First-principles data

compound	space group	method	result
La2Ga3Si	Fmmm	DFT (r2SCAN)	imaginary part of the interband dielectric function at 0.5 eV 4.3; imaginary part of the interband dielectric function at 0.75 eV 4.6; imaginary part of the interband dielectric function at 1 eV 9.8; imaginary part of the interband dielectric function at 1.25 eV 21; imaginary part of the interband dielectric function at 1.5 eV 33; imaginary part of the interband dielectric function at 2 eV 17
B6Ir9Y2	P6/mmm	DFT (r2SCAN)	imaginary part of the interband dielectric function at 3 eV 15; imaginary part of the interband dielectric function at 5 eV 11
In3IrLa3Sn2	P-62m	DFT (r2SCAN)	imaginary part of the interband dielectric function at 3 eV 20; imaginary part of the interband dielectric function at 5 eV 7.2
BaGaNi2	P6_3/mmc	DFT (r2SCAN)	imaginary part of the interband dielectric function at 0.5 eV 56; imaginary part of the interband dielectric function at 0.75 eV 20; imaginary part of the interband dielectric function at 1 eV 13; imaginary part of the interband dielectric function at 1.25 eV 11; imaginary part of the interband dielectric function at 1.5 eV 14; imaginary part of the interband dielectric function at 2 eV 12
Al7Ca3Pt4	C2/m	DFT (r2SCAN)	imaginary part of the interband dielectric function at 3 eV 7.4; imaginary part of the interband dielectric function at 5 eV 5.9
Sr2Ni2Zn3	C2/m	DFT (r2SCAN)	imaginary part of the interband dielectric function at 0.5 eV 83; imaginary part of the interband dielectric function at 0.75 eV 59; imaginary part of the interband dielectric function at 1 eV 31; imaginary part of the interband dielectric function at 1.25 eV 19; imaginary part of the interband dielectric function at 1.5 eV 14; imaginary part of the interband dielectric function at 2 eV 12
B4Co4Mg	P4_2/nmc	DFT (r2SCAN)	imaginary part of the interband dielectric function at 0.5 eV 49; imaginary part of the interband dielectric function at 0.75 eV 32; imaginary part of the interband dielectric function at 1 eV 27; imaginary part of the interband dielectric function at 1.25 eV 29; imaginary part of the interband dielectric function at 1.5 eV 31; imaginary part of the interband dielectric function at 2 eV 24
Pt6RhSc	P4/mmm	DFT (r2SCAN)	imaginary part of the interband dielectric function at 3 eV 16; imaginary part of the interband dielectric function at 5 eV 7.7
Fe2IrZn	P4/mmm	DFT (r2SCAN)	imaginary part of the interband dielectric function at 0.5 eV 39; imaginary part of the interband dielectric function at 0.75 eV 32; imaginary part of the interband dielectric function at 1 eV 34; imaginary part of the interband dielectric function at 1.25 eV 36; imaginary part of the interband dielectric function at 1.5 eV 33; imaginary part of the interband dielectric function at 2 eV 27
bcc Nd	Im-3m	DFT (r2SCAN)	imaginary part of the interband dielectric function at 3 eV 10; imaginary part of the interband dielectric function at 5 eV 3.6
AsRuTa	Pnma	DFT (r2SCAN)	imaginary part of the interband dielectric function at 0.5 eV 32; imaginary part of the interband dielectric function at 0.75 eV 33; imaginary part of the interband dielectric function at 1 eV 33; imaginary part of the interband dielectric function at 1.25 eV 36; imaginary part of the interband dielectric function at 1.5 eV 36; imaginary part of the interband dielectric function at 2 eV 28
AuCl5Ga	C2/c	r²SCAN+rVV10	imaginary part of the interband dielectric function at 3 eV 0.29; imaginary part of the interband dielectric function at 5 eV 1.4
AuPd8Zn2	C2/m	DFT (r2SCAN)	imaginary part of the interband dielectric function at 3 eV 11; imaginary part of the interband dielectric function at 5 eV 5.1
MgRh2Y6	Immm	DFT (r2SCAN)	imaginary part of the interband dielectric function at 3 eV 10; imaginary part of the interband dielectric function at 5 eV 4.9
Zr2Cu3Zn	P63/mmc	DFT (r2SCAN)	imaginary part of the interband dielectric function at 3 eV 11; imaginary part of the interband dielectric function at 5 eV 7.7
HfInRh2	P4/mmm	DFT (r2SCAN)	imaginary part of the interband dielectric function at 3 eV 11; imaginary part of the interband dielectric function at 5 eV 14
C3NbV5	C2/m	DFT (r2SCAN)	imaginary part of the interband dielectric function at 3 eV 15; imaginary part of the interband dielectric function at 5 eV 9.6
LaYPSe	R3m	r²SCAN+rVV10	imaginary part of the interband dielectric function at 3 eV 5.7; imaginary part of the interband dielectric function at 5 eV 8.8
Sc2Ir3Ge	R-3m	DFT (r2SCAN)	imaginary part of the interband dielectric function at 3 eV 12; imaginary part of the interband dielectric function at 5 eV 8.2
Sn5SbSe4	I4/m	r²SCAN+rVV10	imaginary part of the interband dielectric function at 3 eV 18; imaginary part of the interband dielectric function at 5 eV 3.7
Bi2In2Pd3	R-3m	r²SCAN+rVV10	imaginary part of the interband dielectric function at 3 eV 13; imaginary part of the interband dielectric function at 5 eV 8.1
La2CuZn3Ga4	P-4m2	DFT (r2SCAN)	imaginary part of the interband dielectric function at 0.5 eV 49; imaginary part of the interband dielectric function at 0.75 eV 35; imaginary part of the interband dielectric function at 1 eV 27; imaginary part of the interband dielectric function at 1.25 eV 20; imaginary part of the interband dielectric function at 1.5 eV 24; imaginary part of the interband dielectric function at 2 eV 22
MoN4Ti4	I4/m	DFT (r2SCAN)	imaginary part of the interband dielectric function at 3 eV 13; imaginary part of the interband dielectric function at 5 eV 6.4
Zr3NiRh2Zn3	P-62m	DFT (r2SCAN)	imaginary part of the interband dielectric function at 3 eV 14; imaginary part of the interband dielectric function at 5 eV 7.7
CCuLa2Ni	P4/mmm	DFT (r2SCAN)	imaginary part of the interband dielectric function at 3 eV 8.1; imaginary part of the interband dielectric function at 5 eV 6.1
Ca2GaRh	R3m	r²SCAN+rVV10	imaginary part of the interband dielectric function at 3 eV 5.1; imaginary part of the interband dielectric function at 5 eV 2.7
CuGeNb	Pnma	DFT (r2SCAN)	imaginary part of the interband dielectric function at 3 eV 16; imaginary part of the interband dielectric function at 5 eV 11
AlHf6In	P4/mmm	DFT (r2SCAN)	imaginary part of the interband dielectric function at 3 eV 15; imaginary part of the interband dielectric function at 5 eV 7.0
RhGe4P4	P1	DFT (r2SCAN)	imaginary part of the interband dielectric function at 0.5 eV 22; imaginary part of the interband dielectric function at 0.75 eV 15; imaginary part of the interband dielectric function at 1 eV 11; imaginary part of the interband dielectric function at 1.25 eV 6.2; imaginary part of the interband dielectric function at 1.5 eV 4.3; imaginary part of the interband dielectric function at 2 eV 4.4
Co2CuNi	P4mm	DFT (r2SCAN)	imaginary part of the interband dielectric function at 0.5 eV 53; imaginary part of the interband dielectric function at 0.75 eV 64; imaginary part of the interband dielectric function at 1 eV 48; imaginary part of the interband dielectric function at 1.25 eV 32; imaginary part of the interband dielectric function at 1.5 eV 26; imaginary part of the interband dielectric function at 2 eV 16
BiO8Sc2Te	Cmmm	DFT (r2SCAN)	imaginary part of the interband dielectric function at 0.5 eV 0.00; imaginary part of the interband dielectric function at 0.75 eV 0.00; imaginary part of the interband dielectric function at 1 eV 0.00; imaginary part of the interband dielectric function at 1.25 eV 0.00; imaginary part of the interband dielectric function at 1.5 eV 0.08; imaginary part of the interband dielectric function at 2 eV 0.59
YMnCo4	F-43m	DFT (r2SCAN)	imaginary part of the interband dielectric function at 3 eV 12; imaginary part of the interband dielectric function at 5 eV 6.4